Calculated properties

At the r2SCAN molecular dynamics level, the recoil ejection of Si from the surface of amorphous SiO$_{2}$ with a free OH surface concentration of 1.4 × 10¹⁴ cm⁻² (one trajectory with 23.43 eV imparted along the outward normal to Si lying 1.27 Å below the uppermost atom and held to the surface by 4 Si-O bonds, 1.45 nm² surface cell at 0 K) (remark: a learned potential made the glass) shows a greatest force pulling the Si back of 8.36 eV/Å, a rise of the Si at the greatest force of 0.63 Å, an angle of its flight from the normal (as the Si comes clear) of 35 degrees, a kinetic energy of its lateral motion (as the Si comes clear) of 0.52 eV, a kinetic energy of the slab (as the Si comes clear) of 2.48 eV and a largest displacement in the slab (as the Si comes clear) of 2.10 Å.